Relaxed structures from a DFT study of a free-standing (-111) film of 6 cation layers cut from monoclinic (P21/c) HfO2; with 2 H2O taken up on each face, doped with 2 N for O and 1 O vacancy per 44 Å² cell

They can include metastable forms, forms that only their symmetry keeps from distorting, and reference structures, such as a clean host or a free molecule. Many lattices were held, and may come from another functional. Learned potentials proposed many of the starting structures, and made any amorphous part.

A film (8 H, 24 Hf, 2 N and 49 O atoms), relaxed in r2SCAN+rVV10:
83
Lattice="6.6928 0 0 3.2212 6.5086 0 0 0 34.7" pbc="T T F"
H 1.503 0.716 6.995
H 4.961 0.113 7.138
H 3.749 1.109 7.196
O 4.759 1.055 7.239
O 2.162 1.152 7.542
H 1.672 3.328 7.775
O 8.415 4.195 8.214
O 5.483 3.496 8.76
O 3.348 6.47 8.926
Hf 3.574 4.378 9.313
Hf 5.319 1.467 9.403
O 3.374 2.347 9.465
Hf 2.025 0.79 9.591
O 7.176 6.363 9.552
Hf 6.979 4.376 9.889
O 7.27 2.207 10.181
O 5.072 5.31 10.47
O 2.251 4.504 10.794
O 5.119 1.727 11.432
O 2.303 1.038 11.818
O 6.789 4.126 12.015
Hf 7.036 1.928 12.324
O 3.371 6.417 12.529
Hf 5.3 5.546 12.617
Hf 8.762 4.859 12.797
O 4.012 3.962 12.865
Hf 3.817 1.943 13.013
O 7.266 6.266 13.349
O 1.838 2.86 13.552
O 5.747 2.073 13.911
O 5.103 5.929 14.612
O 9.012 5.134 14.97
O 3.579 1.719 15.161
Hf 7.038 6.044 15.489
O 6.842 4.016 15.607
Hf 2.084 3.126 15.742
Hf 5.549 2.459 15.906
O 0.792 1.57 16.049
Hf 3.81 6.053 16.185
O 4.055 3.865 16.482
O 5.312 0.458 16.695
O 5.751 6.154 17.074
O 1.883 3.55 17.73
O 5.792 2.742 18.105
O 3.579 5.832 18.32
Hf 3.823 3.648 18.624
O 3.621 1.62 18.75
Hf 5.556 0.74 18.886
Hf 2.333 0.056 19.056
O 7.49 5.688 19.193
Hf 7.284 3.666 19.317
O 0.841 1.476 19.616
O 5.317 4.571 19.844
O 2.53 3.752 20.2
O 5.367 1.133 20.878
O 2.574 0.353 21.251
O 7.052 3.436 21.46
Hf 0.626 1.26 21.735
O 3.627 5.74 21.887
Hf 5.543 4.85 22.066
Hf 2.33 4.176 22.19
O 4.27 3.28 22.309
Hf 4.054 1.26 22.46
O 7.516 5.576 22.767
O 2.098 2.178 23.006
O 6.036 1.391 23.323
O 5.344 5.261 24.073
O 2.586 4.46 24.308
O 3.819 0.98 24.559
Hf 7.335 5.369 24.905
Hf 5.889 1.734 25.244
Hf 2.457 2.496 25.2
O 7.194 3.345 25.212
O 1.179 0.933 25.714
O 4.487 3.128 25.677
Hf 4.002 5.286 25.671
O 8.838 6.332 25.993
N 5.956 5.384 26.758
N 2.669 3.862 27.028
H 6.2 4.572 27.317
H 6.077 6.205 27.344
H 8.579 4.257 27.542
H 3.285 3.42 27.705

A film (8 H, 24 Hf, 2 N and 49 O atoms), relaxed in r2SCAN+rVV10:
83
Lattice="6.6928 0 0 3.2212 6.5086 0 0 0 35" pbc="T T F"
H 1.503 0.719 7.01
H 4.965 0.129 7.167
H 3.747 1.119 7.214
O 4.758 1.07 7.26
O 2.162 1.158 7.555
H 8.355 3.367 7.786
O 8.408 4.231 8.228
O 5.477 3.526 8.779
O 3.341 6.499 8.946
Hf 3.567 4.408 9.33
Hf 5.313 1.496 9.421
O 3.366 2.375 9.474
Hf 2.018 0.819 9.607
O 7.172 6.393 9.579
Hf 6.972 4.406 9.908
O 7.264 2.237 10.197
O 5.065 5.34 10.488
O 2.246 4.528 10.812
O 5.111 1.765 11.449
O 2.297 1.072 11.836
O 6.783 4.159 12.033
Hf 7.029 1.961 12.342
O 3.364 6.449 12.541
Hf 5.293 5.579 12.635
Hf 8.754 4.893 12.814
O 4.004 3.997 12.886
Hf 3.811 1.978 13.031
O 7.259 6.299 13.367
O 1.83 2.894 13.57
O 5.741 2.105 13.93
O 5.096 5.965 14.628
O 9.004 5.169 14.988
O 3.573 1.755 15.179
Hf 7.03 6.079 15.508
O 6.835 4.052 15.63
Hf 2.078 3.161 15.759
Hf 5.542 2.493 15.926
O 7.477 1.607 16.065
Hf 3.802 6.09 16.203
O 4.049 3.902 16.502
O 5.304 0.494 16.714
O 5.742 6.195 17.09
O 1.879 3.576 17.749
O 5.787 2.774 18.126
O 3.572 5.871 18.339
Hf 3.816 3.683 18.642
O 3.614 1.658 18.775
Hf 5.548 0.775 18.914
Hf 2.325 0.097 19.074
O 7.48 5.721 19.2
Hf 7.285 3.698 19.334
O 0.833 1.51 19.651
O 5.309 4.605 19.856
O 2.527 3.809 20.223
O 5.352 1.161 20.906
O 2.574 0.364 21.258
O 7.051 3.474 21.471
Hf 7.302 1.285 21.776
Hf 5.561 4.878 22.038
O 3.622 5.776 21.963
Hf 2.329 4.189 22.225
O 4.267 3.323 22.325
Hf 4.038 1.298 22.491
O 7.538 5.613 22.807
O 2.096 2.192 22.981
O 5.996 1.497 23.362
O 5.389 5.293 24.039
O 2.553 4.432 24.39
O 3.836 1.033 24.619
Hf 7.362 5.386 24.957
Hf 5.814 1.787 25.303
Hf 2.426 2.469 25.323
O 7.145 3.386 25.343
O 1.072 0.923 25.461
Hf 4.081 5.383 25.533
O 4.391 3.269 25.835
O 8.857 6.315 26.059
N 5.912 5.561 26.736
H 6.029 6.462 27.203
N 2.433 2.375 27.399
H 6.182 4.824 27.381
H 1.672 2.062 27.99
H 3.164 2.761 27.98

A film (8 H, 24 Hf, 2 N and 49 O atoms), relaxed in r2SCAN+rVV10:
83
Lattice="6.6928 0 0 3.2212 6.5086 0 0 0 34.7" pbc="T T F"
H 1.544 0.758 6.988
H 5.003 0.157 7.135
O 4.8 1.099 7.233
H 3.79 1.152 7.188
O 2.203 1.195 7.534
H 1.71 3.381 7.767
O 8.454 4.247 8.208
O 5.522 3.546 8.754
O 0.166 0.011 8.92
Hf 3.613 4.428 9.307
Hf 5.358 1.516 9.396
O 3.413 2.396 9.456
O 7.216 6.413 9.548
Hf 2.064 0.84 9.584
Hf 7.017 4.426 9.883
O 7.309 2.256 10.174
O 5.111 5.359 10.464
O 2.29 4.551 10.789
O 5.158 1.779 11.426
O 2.342 1.09 11.813
O 6.828 4.176 12.009
Hf 7.074 1.979 12.318
O 3.409 6.467 12.519
Hf 5.338 5.597 12.612
Hf 8.8 4.911 12.791
O 4.051 4.013 12.862
Hf 3.857 1.993 13.007
O 7.304 6.315 13.344
O 1.876 2.911 13.548
O 5.787 2.12 13.908
O 5.139 5.985 14.605
O 9.049 5.186 14.965
O 3.618 1.77 15.155
Hf 7.074 6.094 15.488
O 6.88 4.065 15.601
Hf 2.124 3.177 15.73
Hf 5.586 2.507 15.904
O 0.833 1.623 16.049
Hf 3.845 6.106 16.182
O 4.092 3.918 16.479
O 5.347 0.51 16.696
O 5.787 6.191 17.069
O 1.922 3.605 17.724
O 5.836 2.787 18.101
O 3.611 5.905 18.32
Hf 3.855 3.702 18.62
O 3.647 1.675 18.727
Hf 5.584 0.801 18.911
Hf 2.35 0.122 19.051
O 7.519 5.745 19.214
Hf 7.33 3.71 19.295
O 0.869 1.535 19.672
O 5.339 4.606 19.834
O 2.601 3.854 20.217
O 5.369 1.286 20.889
O 2.587 0.357 21.18
O 7.046 3.49 21.405
Hf 0.68 1.368 21.833
Hf 5.694 4.99 21.993
O 3.695 5.761 22.015
Hf 2.224 4.312 22.199
Hf 4.106 1.157 22.505
N 2.369 2.323 22.849
N 7.479 5.651 22.807
O 5.908 1.846 23.299
O 5.341 4.95 23.978
O 2.546 4.462 24.326
O 3.885 0.98 24.665
O 1.007 0.847 25.021
Hf 7.338 5.347 24.951
Hf 2.401 2.435 25.088
Hf 5.786 1.771 25.395
O 7.201 3.36 25.374
Hf 4.051 5.351 25.467
O 4.249 3.245 25.88
O 8.885 6.249 26.056
O 5.86 5.618 26.547
H 2.643 0.028 26.915
O 2.254 1.778 27.133
H 7.421 1.935 27.537
O 6.404 2.049 27.555
H 2.91 2.181 27.709
H 6.272 2.994 27.712

A film (8 H, 24 Hf, 2 N and 49 O atoms), relaxed in r2SCAN+rVV10:
83
Lattice="6.6928 0 0 3.2212 6.5086 0 0 0 34.9" pbc="T T F"
H 1.529 0.877 7.024
H 4.983 0.257 7.164
H 3.777 1.259 7.224
O 4.787 1.199 7.266
O 2.188 1.312 7.572
H 8.401 3.459 7.809
O 8.447 4.328 8.245
O 5.512 3.632 8.792
O 0.159 0.102 8.952
Hf 3.602 4.518 9.346
Hf 5.35 1.604 9.431
O 3.405 2.487 9.509
Hf 2.056 0.929 9.619
O 7.202 6.501 9.565
Hf 7.008 4.517 9.917
O 7.301 2.346 10.214
O 5.101 5.451 10.499
O 8.968 4.663 10.822
O 5.152 1.838 11.461
O 2.332 1.168 11.85
O 6.819 4.265 12.041
Hf 7.065 2.065 12.352
O 0.183 0.05 12.595
Hf 5.329 5.678 12.651
Hf 8.789 4.997 12.832
O 4.031 4.095 12.862
Hf 3.848 2.079 13.039
O 7.293 6.398 13.396
O 1.864 2.997 13.581
O 5.768 2.254 13.927
O 5.141 5.988 14.656
O 9.036 5.247 15.015
O 3.613 1.842 15.183
Hf 7.053 6.164 15.543
O 6.882 4.145 15.74
Hf 2.118 3.24 15.767
Hf 5.582 2.571 15.932
O 7.495 1.679 15.989
Hf 3.851 6.176 16.23
O 4.091 3.978 16.526
O 5.337 0.576 16.745
O 5.761 6.386 17.114
O 1.962 3.484 17.786
O 5.797 2.794 18.129
O 3.611 5.901 18.351
Hf 3.863 3.716 18.654
Hf 5.575 0.793 18.924
O 3.67 1.723 19.078
O 7.475 5.743 19.077
Hf 2.334 0.125 19.174
Hf 7.333 3.733 19.326
O 0.818 1.556 19.625
O 5.366 4.586 19.861
O 2.609 4.128 20.246
O 5.461 0.81 21.01
N 2.349 0.237 21.418
N 7.159 3.42 21.461
Hf 7.298 1.418 21.793
Hf 5.715 4.755 22.021
O 4.24 3.326 22.222
Hf 2.26 4.076 22.236
Hf 4.026 1.212 22.49
O 7.607 5.588 22.864
O 2.143 2.204 23.099
O 6.011 1.398 23.411
O 5.369 5.194 24.016
O 2.605 4.439 24.359
O 3.845 0.994 24.644
Hf 7.371 5.349 24.965
Hf 2.423 2.427 25.267
O 7.179 3.356 25.262
O 1.072 0.865 25.411
Hf 5.815 1.735 25.426
Hf 4.092 5.342 25.523
O 4.316 3.24 25.909
O 8.86 6.225 26.086
O 5.941 5.512 26.628
H 5.99 6.373 27.078
O 2.267 2.097 27.323
H 7.371 2.131 27.649
O 6.361 2.176 27.591
H 6.147 3.116 27.68
H 2.921 2.532 27.876

A film (8 H, 24 Hf, 2 N and 49 O atoms), relaxed in r2SCAN+rVV10:
83
Lattice="6.6928 0 0 3.2212 6.5086 0 0 0 34.8" pbc="T T F"
H 1.526 0.799 6.99
H 4.987 0.209 7.145
H 3.77 1.2 7.194
O 4.781 1.15 7.241
O 2.184 1.237 7.536
H 8.379 3.441 7.771
O 8.431 4.305 8.214
O 5.5 3.603 8.762
O 0.144 0.066 8.928
Hf 3.59 4.484 9.315
Hf 5.337 1.572 9.403
O 3.389 2.451 9.457
Hf 2.042 0.894 9.588
O 7.195 6.468 9.559
Hf 6.995 4.482 9.89
O 7.287 2.312 10.178
O 5.088 5.416 10.472
O 8.961 4.605 10.798
O 5.133 1.839 11.429
O 2.319 1.145 11.817
O 6.804 4.234 12.015
Hf 7.051 2.035 12.323
O 0.166 0.014 12.527
Hf 5.316 5.654 12.617
Hf 8.774 4.967 12.801
O 4.028 4.072 12.873
Hf 3.83 2.052 13.012
O 7.279 6.375 13.356
O 1.849 2.969 13.554
O 5.761 2.167 13.905
O 5.118 6.038 14.616
O 9.03 5.24 14.974
O 3.592 1.844 15.163
Hf 7.042 6.155 15.503
O 6.844 4.127 15.599
Hf 2.09 3.243 15.755
Hf 5.551 2.565 15.897
O 7.49 1.681 16.049
Hf 3.826 6.163 16.177
O 4.074 3.982 16.517
O 5.312 0.549 16.709
O 5.791 6.321 17.105
O 1.878 3.722 17.728
O 5.788 2.796 18.041
O 3.544 5.937 18.283
Hf 3.894 3.809 18.656
Hf 5.663 0.924 18.891
O 3.678 1.697 18.89
Hf 2.208 0.259 19.094
Hf 7.309 3.596 19.346
N 7.453 1.591 19.678
N 5.569 4.774 19.707
O 2.452 4.218 20.117
O 5.311 0.87 20.881
O 2.555 0.416 21.262
O 7.104 3.458 21.508
Hf 7.275 1.277 21.821
Hf 5.587 4.886 21.935
O 4.241 3.288 21.997
O 3.666 5.783 22.095
Hf 2.343 4.205 22.194
Hf 4.059 1.296 22.479
O 7.533 5.617 22.793
O 2.136 2.201 22.998
O 5.936 1.617 23.354
O 5.404 5.085 24.003
O 2.554 4.382 24.324
O 3.826 0.984 24.611
Hf 7.333 5.319 24.913
O 1.019 0.837 25.233
Hf 2.375 2.398 25.215
O 7.169 3.34 25.342
Hf 5.772 1.731 25.4
Hf 4.067 5.319 25.457
O 4.262 3.222 25.896
O 8.844 6.215 26.019
O 5.89 5.549 26.568
H 5.916 6.433 26.986
O 2.259 1.888 27.246
H 7.353 1.981 27.611
O 6.346 2.07 27.579
H 6.182 3.016 27.698
H 2.915 2.306 27.81

A film (8 H, 24 Hf, 2 N and 49 O atoms), relaxed in r2SCAN+rVV10:
83
Lattice="6.6928 0 0 3.2212 6.5086 0 0 0 34.9" pbc="T T F"
H 1.531 0.923 7.008
H 4.969 0.271 7.124
O 4.784 1.215 7.234
H 3.773 1.284 7.201
O 2.189 1.355 7.559
H 1.723 3.434 7.788
O 8.456 4.309 8.215
O 5.514 3.623 8.764
O 0.168 0.102 8.916
Hf 3.605 4.516 9.317
Hf 5.358 1.596 9.399
O 3.417 2.486 9.52
O 7.2 6.497 9.516
Hf 2.061 0.928 9.605
Hf 7.01 4.513 9.886
O 7.3 2.342 10.191
O 5.105 5.448 10.474
O 8.961 4.689 10.778
O 5.173 1.782 11.444
O 2.325 1.161 11.835
O 6.817 4.242 12.009
Hf 7.057 2.055 12.333
O 0.189 0.044 12.595
Hf 5.323 5.657 12.639
O 4.019 4.068 12.792
Hf 8.786 5.007 12.791
Hf 3.879 2.051 13.006
O 7.264 6.366 13.353
O 1.875 2.987 13.542
O 5.796 2.294 13.953
O 5.121 5.866 14.665
O 8.985 5.24 14.932
O 3.604 1.756 15.092
Hf 7.036 6.124 15.537
Hf 2.1 3.161 15.598
O 6.932 4.106 15.934
Hf 5.512 2.562 16.009
O 0.831 1.666 16.132
Hf 3.798 6.061 16.26
O 5.321 0.56 16.713
N 3.781 3.851 16.688
O 5.732 6.31 17.096
O 5.872 2.768 18.159
O 3.599 5.936 18.396
Hf 3.96 3.745 18.784
O 3.649 1.713 18.909
Hf 5.567 0.784 18.966
O 7.54 5.67 18.989
Hf 2.349 0.114 19.121
Hf 7.154 3.731 19.514
O 0.849 1.554 19.727
N 5.375 4.656 19.951
O 2.453 3.904 20.152
O 5.381 1.073 20.966
O 2.592 0.398 21.339
O 7.083 3.45 21.58
Hf 7.311 1.268 21.872
Hf 5.568 4.893 22.079
O 3.632 5.774 22.079
O 4.256 3.303 22.278
Hf 2.355 4.181 22.252
Hf 4.085 1.293 22.563
O 7.549 5.602 22.859
O 2.127 2.189 23.071
O 5.995 1.529 23.444
O 5.396 5.205 24.109
O 2.572 4.413 24.396
O 3.848 1.009 24.695
Hf 7.354 5.344 24.99
Hf 2.395 2.425 25.292
O 7.166 3.362 25.35
O 1.045 0.867 25.403
Hf 5.796 1.748 25.478
Hf 4.069 5.343 25.574
O 4.289 3.251 25.959
O 8.851 6.227 26.115
O 5.918 5.535 26.675
H 5.968 6.402 27.113
O 2.259 2.044 27.342
O 6.353 2.154 27.644
H 7.364 2.096 27.687
H 6.156 3.097 27.745
H 2.917 2.478 27.892

A film (8 H, 24 Hf, 2 N and 49 O atoms), relaxed in r2SCAN+rVV10:
83
Lattice="6.6928 0 0 3.2212 6.5086 0 0 0 34.8" pbc="T T F"
H 1.588 0.977 7.002
H 5.013 0.272 7.098
O 4.846 1.217 7.22
H 3.838 1.303 7.192
O 2.247 1.398 7.562
H 1.809 3.364 7.802
O 8.53 4.249 8.217
O 5.572 3.582 8.758
O 0.242 0.07 8.895
Hf 3.67 4.48 9.315
Hf 5.427 1.555 9.398
O 7.251 6.459 9.458
Hf 2.128 0.895 9.594
O 3.488 2.458 9.572
Hf 7.074 4.479 9.868
O 7.371 2.307 10.187
O 5.166 5.417 10.464
O 9.014 4.72 10.766
O 5.264 1.663 11.439
O 2.374 1.086 11.825
O 6.884 4.189 11.982
Hf 7.131 1.992 12.334
Hf 5.394 5.592 12.63
O 4.063 4.015 12.694
Hf 8.839 4.917 12.78
O 3.484 6.501 12.782
Hf 3.934 2.015 12.984
O 7.353 6.32 13.314
O 1.937 2.928 13.533
O 5.881 2.382 13.912
O 5.255 5.61 14.673
O 8.87 5.001 15.022
N 3.713 1.708 15.101
Hf 7.127 6.247 15.488
Hf 2.307 3.029 15.695
O 0.877 1.63 15.89
Hf 5.555 2.319 15.956
Hf 3.863 6.028 16.205
O 4.151 3.875 16.5
N 5.451 0.44 16.71
O 5.824 6.143 17.065
O 1.908 3.556 17.657
O 5.877 2.779 18.073
O 3.688 5.816 18.33
Hf 3.893 3.653 18.622
O 3.687 1.631 18.73
Hf 5.637 0.726 18.852
Hf 2.411 0.07 19.078
O 7.561 5.691 19.222
Hf 7.363 3.662 19.296
O 0.9 1.477 19.616
O 5.389 4.558 19.831
O 2.596 3.762 20.174
O 5.418 1.165 20.881
O 2.636 0.341 21.238
O 7.13 3.446 21.444
Hf 0.645 1.261 21.776
O 3.681 5.745 21.903
Hf 5.629 4.848 21.999
Hf 2.394 4.165 22.177
O 4.324 3.301 22.284
Hf 4.135 1.277 22.463
O 7.597 5.588 22.776
O 2.169 2.164 22.971
O 6.05 1.462 23.365
O 5.437 5.23 23.997
O 2.62 4.411 24.319
O 3.895 1.003 24.616
Hf 7.406 5.344 24.902
Hf 2.445 2.42 25.199
O 7.203 3.355 25.22
O 1.098 0.866 25.345
Hf 5.843 1.743 25.391
Hf 4.117 5.341 25.48
O 4.344 3.251 25.861
O 8.901 6.22 26.034
O 5.971 5.513 26.581
H 6.026 6.374 27.027
O 2.297 2.1 27.254
O 6.398 2.178 27.548
H 7.41 2.133 27.594
H 6.187 3.119 27.641
H 2.955 2.541 27.798

A film (8 H, 24 Hf, 2 N and 49 O atoms), relaxed in r2SCAN+rVV10:
83
Lattice="6.6928 0 0 3.2212 6.5086 0 0 0 34.9" pbc="T T F"
H 1.503 0.906 7.016
H 4.964 0.263 7.142
O 4.772 1.205 7.249
H 3.764 1.269 7.208
O 2.168 1.335 7.563
H 1.7 3.429 7.781
O 8.438 4.304 8.207
O 5.492 3.624 8.765
O 0.149 0.093 8.926
Hf 3.596 4.51 9.295
Hf 5.33 1.59 9.43
O 3.395 2.481 9.515
O 7.177 6.487 9.524
Hf 2.041 0.924 9.608
Hf 6.987 4.505 9.881
O 7.285 2.339 10.188
O 5.076 5.443 10.491
O 8.954 4.67 10.762
O 5.146 1.775 11.455
O 2.306 1.146 11.853
O 6.797 4.249 11.993
Hf 7.037 2.047 12.33
O 0.179 0.028 12.646
Hf 5.302 5.661 12.639
Hf 8.787 4.944 12.746
O 4.02 4.08 12.816
Hf 3.815 2.074 13.083
O 7.299 6.35 13.311
O 1.828 3.008 13.546
O 5.786 2.297 13.913
O 5.175 5.961 14.737
O 9.001 5.206 14.931
N 3.586 1.78 15.187
Hf 7.147 6.181 15.342
Hf 2.098 3.168 15.764
O 6.824 4.193 15.817
Hf 5.522 2.563 15.916
O 7.475 1.631 16.012
Hf 3.701 6.126 16.149
O 4.064 3.986 16.501
O 5.305 0.504 16.725
O 1.941 3.559 17.788
O 5.819 2.794 18.162
N 3.915 6.029 18.212
Hf 3.878 3.807 18.626
O 3.635 1.693 18.76
Hf 5.638 0.799 18.883
O 7.446 5.763 18.98
Hf 2.368 0.202 19.301
Hf 7.334 3.74 19.346
O 0.854 1.607 19.799
O 5.386 4.623 19.956
O 2.557 4 20.221
O 5.356 1.066 20.939
O 2.582 0.371 21.353
O 7.108 3.5 21.538
Hf 7.271 1.308 21.886
Hf 5.586 4.858 22.098
O 3.66 5.798 22.096
Hf 2.356 4.209 22.249
O 4.269 3.313 22.294
Hf 4.095 1.303 22.56
O 7.555 5.624 22.882
O 2.134 2.196 23.057
O 5.978 1.577 23.448
O 5.412 5.173 24.111
O 2.575 4.416 24.415
O 3.852 1.013 24.701
Hf 7.363 5.35 25.004
Hf 2.398 2.427 25.286
O 1.042 0.868 25.37
O 7.174 3.366 25.377
Hf 5.794 1.758 25.494
Hf 4.074 5.347 25.572
O 4.29 3.253 25.974
O 8.859 6.24 26.127
O 5.916 5.554 26.676
H 5.956 6.43 27.102
O 2.268 2 27.332
O 6.367 2.141 27.657
H 7.378 2.072 27.69
H 6.181 3.085 27.767
H 2.925 2.433 27.884
